DFT-PBEsol gives Nb2Cu (space group P4/nmm) (on the lattice of Nb2Au) a calculated bandgap energy of 0.0 eV. PET-OMat-S (machine-learned potential) gives Y4Ti4Pb3Ge (yttrium titanium lead germanide) (space group I4mm, tetragonal) a volume per atom of 24 Å^3/atom.